r2SCAN meta-GGA run on Mn3Ge5 in P-4n2 finished: states at the Fermi level = 0.56 per eV per atom